{"compound": "reaction Ru(CH2CHCHCH2)(CO)3(g) + 3/8 (CH3)3CNH2(g) → Ru(s) + 11/8 CH2CHCHCH2(g) + 3/8 CH3CCH(g) + 3/2 CO2(g) + 3/8 HCN(g)", "method": "r²SCAN+rVV10//rev-vdW-DF2", "remark": "this method missed its lab check, putting depositions too far uphill", "electronic contribution to the reaction energy [eV]": 1.54, "Gibbs reaction energy at 200 °C, all gases at 1 bar each [eV]": -0.12, "Gibbs reaction energy at 300 °C, all gases at 1 bar each [eV]": -0.44, "Gibbs reaction energy at 400 °C, all gases at 1 bar each [eV]": -0.75}
{"compound": "the reaction Rh(acac)(cod)(g) + 21/2 O3(g) → Rh(s) + 11 CO2(g) + 2 CO(g) + 19/2 H2O(g)", "system": "acac: acetylacetonate, cod: 1,5-cyclooctadiene", "method": "optB88-vdW//rev-vdW-DF2", "remark": "this method missed its lab check, putting depositions too far uphill", "electronic contribution to the reaction energy [eV]": -76.93, "Gibbs reaction energy at 200 °C, all gases at 1 bar each [eV]": -84.48, "Gibbs reaction energy at 300 °C, all gases at 1 bar each [eV]": -86.09, "Gibbs reaction energy at 400 °C, all gases at 1 bar each [eV]": -87.69}
{"compound": "the reaction MoCl4(g) + 8 SiH2I2(g) → MoSi2(s) + 4 SiI4(g) + 2 SiCl2(g) + 8 H2(g)", "method": "rev-vdW-DF2", "remark": "this method missed its lab check, putting depositions too far uphill", "electronic contribution to the reaction energy [eV]": -1.72, "Gibbs reaction energy at 200 °C, all gases at 1 bar each [eV]": -3.98, "Gibbs reaction energy at 300 °C, all gases at 1 bar each [eV]": -4.39, "Gibbs reaction energy at 400 °C, all gases at 1 bar each [eV]": -4.81}
{"compound": "reaction Ni(tmeda)Cl2(g) + CH3CH2OH(g) → Ni(s) + tmeda(g) + CH3CHO(g) + 2 HCl(g)", "system": "tmeda: tetramethylethylenediamine", "method": "rev-vdW-DF2", "remark": "this method missed its lab check, putting depositions too far uphill", "electronic contribution to the reaction energy [eV]": 1.53, "Gibbs reaction energy at 200 °C, all gases at 1 bar each [eV]": -0.37, "Gibbs reaction energy at 300 °C, all gases at 1 bar each [eV]": -0.69, "Gibbs reaction energy at 400 °C, all gases at 1 bar each [eV]": -1.01}
{"compound": "reaction Mo((CH3)3CN)2(N(CH3)2)2(g) + 8 O3(g) → Mo(s) + 12 CO2(g) + 15 H2(g) + 2 N2(g)", "method": "optB88-vdW//rev-vdW-DF2", "remark": "this method missed its lab check, putting depositions too far uphill", "electronic contribution to the reaction energy [eV]": -52.72, "Gibbs reaction energy at 200 °C, all gases at 1 bar each [eV]": -67.35, "Gibbs reaction energy at 300 °C, all gases at 1 bar each [eV]": -69.84, "Gibbs reaction energy at 400 °C, all gases at 1 bar each [eV]": -72.36}
{"compound": "reaction 7 Al(C2H5)3(g) + [NiCl2]2(g) → Ni2Al3(s) + 4 Al(C2H5)2Cl(g) + 13 C2H4(g) + 13/2 H2(g)", "method": "optB88-vdW//rev-vdW-DF2", "remark": "this method missed its lab check, putting depositions too far uphill", "electronic contribution to the reaction energy [eV]": 1.99, "Gibbs reaction energy at 200 °C, all gases at 1 bar each [eV]": -8.88, "Gibbs reaction energy at 300 °C, all gases at 1 bar each [eV]": -10.77, "Gibbs reaction energy at 400 °C, all gases at 1 bar each [eV]": -12.65}
{"compound": "reaction Ni(EtCp)2(g) + 1/2 [Al(N(CH3)2)3]2(g) → NiAl(s) + 2 cyclo[C(CHCH3)CHCHCHCH](g) + 3/2 HN(CH3)2(g) + 3/2 CH3NCH2(g) + H2(g)", "method": "rev-vdW-DF2", "remark": "this method missed its lab check, putting depositions too far uphill", "electronic contribution to the reaction energy [eV]": 3.59, "Gibbs reaction energy at 200 °C, all gases at 1 bar each [eV]": -0.32, "Gibbs reaction energy at 300 °C, all gases at 1 bar each [eV]": -1.04, "Gibbs reaction energy at 400 °C, all gases at 1 bar each [eV]": -1.75}
{"compound": "reaction Zr(CH3O)(MeCp)2(CH3)(g) + 2 SiH4(g) → ZrSi2(s) + 2 cyclo[C(CH2)CHCHCHCH](g) + 1/2 C2H2(g) + CO(g) + 15/2 H2(g)", "method": "optB88-vdW//rev-vdW-DF2", "remark": "this method missed its lab check, putting depositions too far uphill", "electronic contribution to the reaction energy [eV]": 7.33, "Gibbs reaction energy at 200 °C, all gases at 1 bar each [eV]": 1.47, "Gibbs reaction energy at 300 °C, all gases at 1 bar each [eV]": 0.46, "Gibbs reaction energy at 400 °C, all gases at 1 bar each [eV]": -0.56}